First-principles data

We ran ωB97M-V//ωB97X-D3(BJ) on the gas-phase dissociative ionization e⁻ + SiMe2F → SiMeF + CH3⁺ + 2 e⁻ (remark: not checked against measurements) and found that its thermochemical threshold at 0 K is 11.95 eV.
When the gas-phase dissociative ionization e⁻ + AlMe2(SiH3) → AlMe(SiH3) + CH3⁺ + 2 e⁻ is calculated with CCSD(T)//ωB97X-D3(BJ) (remark: not checked against measurements), the thermochemical threshold at 0 K is 13.26 eV.
When NH2⁻ formation from gaseous Bi(NH2)3 by electron-induced ion-pair dissociation, leaving Bi(NH2)2⁺ is calculated with B2GP-PLYP-D3(BJ)//ωB97X-D3(BJ) (remark: not checked against measurements), the thermochemical threshold at 0 K is 8.33 eV.
We ran r²SCAN-D4//ωB97X-D3(BJ) on the gas-phase dissociative electron attachment e⁻ + NEt2 → CH3CHNCH2CH3 + H⁻ (parent molecule: diethylaminyl radical) (remark: not checked against measurements) and found that its thermochemical threshold at 0 K is 0.75 eV.
We ran r²SCAN-D4//ωB97X-D3(BJ) on the gas-phase dissociative electron attachment e⁻ + CuCp(PH3) → Cu(PH3)⁻ (as loosely held pieces) + Cp (remark: not checked against measurements) and found that its thermochemical threshold at 0 K is 2.93 eV.
We ran PBE0-D3(BJ)//ωB97X-D3(BJ) on the gas-phase dissociative ionization e⁻ + GeCl4(NHMe2) → GeCl4⁺ + HNMe2 + 2 e⁻ (remark: not checked against measurements) and found that its thermochemical threshold at 0 K is 11.49 eV.
When Br⁻ formation from gaseous C2F3Br by electron-induced ion-pair dissociation, leaving C2F3⁺ (parent molecule: bromotrifluoroethylene) is calculated with ωB97M-V//ωB97X-D3(BJ) (remark: not checked against measurements; a ground state's spin is unsure), the thermochemical threshold at 0 K is 10.12 eV.
When the gas-phase dissociative ionization e⁻ + WCpH → WCp⁺ + H + 2 e⁻ is calculated with ωB97M-V//ωB97X-D3(BJ) (remark: not checked against measurements; a ground state's spin is unsure), the thermochemical threshold at 0 K is 9.83 eV.
We ran B2GP-PLYP-D3(BJ)//ωB97X-D3(BJ) on O⁻ formation from gaseous PtOBr2 by electron-induced ion-pair dissociation, leaving PtBr2⁺ (remark: not checked against measurements; a ground state's spin is unsure) and found that its thermochemical threshold at 0 K is 11.14 eV.
We ran ωB97M-V//ωB97X-D3(BJ) on S⁻ formation from gaseous WS3 by electron-induced ion-pair dissociation, leaving WS2⁺ (remark: not checked against measurements) and found that its thermochemical threshold at 0 K is 10.58 eV.
We ran ωB97M-V//ωB97X-D3(BJ) on CF3CH(CF2)OH⁺ formation from gas-phase (CF3)2CHOH (e⁻ + (CF3)2CHOH → CF3CH(CF2)OH⁺ + F + 2e⁻) (parent molecule: hexafluoroisopropanol) and found that its thermochemical threshold at 0 K is 13.59 eV.
When the gas-phase dissociative ionization e⁻ + GaBr3(thf) → GaBr2(thf)⁺ + Br + 2 e⁻ (thf: tetrahydrofuran) is calculated with ωB97M-V//ωB97X-D3(BJ) (remark: not checked against measurements), the thermochemical threshold at 0 K is 9.97 eV.
We ran PBE0-D3(BJ)//ωB97X-D3(BJ) on the dissociative attachment process e + RuO2H2 → O + Ru(O)H2⁻ in the gas phase (remark: not checked against measurements) and found that its thermochemical threshold at 0 K is 3.55 eV.
When F⁻ formation from gaseous ScFCl2 by electron-induced ion-pair dissociation, leaving ScCl2⁺ is calculated with ωB97M-V//ωB97X-D3(BJ) (remark: not checked against measurements), the thermochemical threshold at 0 K is 10.52 eV.
When Cl⁻ formation from gaseous RhOCl by electron-induced ion-pair dissociation, leaving RhO⁺ is calculated with B2GP-PLYP-D3(BJ)//ωB97X-D3(BJ) (remark: not checked against measurements), the thermochemical threshold at 0 K is 8.43 eV.
When the gas-phase dissociative ionization e⁻ + BCl3(SMe2) → BCl3 + Me2S⁺ + 2 e⁻ is calculated with PBE0-D3(BJ)//ωB97X-D3(BJ) (remark: not checked against measurements), the thermochemical threshold at 0 K is 9.19 eV.